DFT results

Formula & Space group & System & Theory & Remark & Result \\
\hline
La$_{2}$Zn$_{5}$Sn & P2$_{1}$/m, no. 11 & neutral La self-interstitial, 32-atom cell & hybrid DFT (HSE06) & - & near-Fermi-level density of states (DOS, window half-width ≈ 0.4 eV) 0.359 states/eV per atom \\
YPt5As & P4/mmm & neutral Pt vacancy (10-fold site), 28-atom cell, from the pure elements & rev-vdW-DF2 & doubtful: it includes the strain energy of another functional's geometry & ΔE$_{f}$ 1.1 eV \\
GdCuOSe & P4/nmm & Sb substituting for Se, 1 in 8 & hybrid DFT (HSE06) & doubtful & total spin moment per cell 55 μ_B \\
MnFePd$_{3}$Ni$_{3}$ & P4mm, no. 99 & - & DFT (LDA) & - & near-Fermi-level density of states (DOS, window half-width ≈ 0.4 eV) 0.886 states/eV per atom; near-E$_{F}$ spin polarization -18.84 %; highest spin magnetic moment among all atomic sites 3.503 μ_B \\
CaZn$_{2}$Bi$_{2}$(11$\bar{2}$0) & P$\bar{3}$m1, no. 164 & 9.1 Å film & DFT-PBEsol & - & electron affinity 3.3 eV \\
Sc$_{3}$Hf$_{2}$NbN$_{6}$(010) & C2/m, no. 12 & 4.7 Å film & hybrid DFT (HSE06) & doubtful: it includes the strain energy of another functional's geometry & γ$_{surf}$ 3.2 J/m^2 \\
HfZrMoO$_{6}$ & Cm, no. 8 & - & DFT (r2SCAN) & - & highest spin magnetic moment among all atomic sites 1.750 μ_B; mixing energy relative to Zr$_{2}$MoO$_{6}$ and Hf$_{2}$MoO$_{6}$ in the C2/m structure 0.617 meV per atom \\
Ta$_{2}$Mo$_{2}$CN & P$\bar{3}$m1, no. 164 & - & hybrid DFT (HSE06) & doubtful: it includes the strain energy of another functional's geometry & ΔE$_{f}$ -0.4 eV per atom \\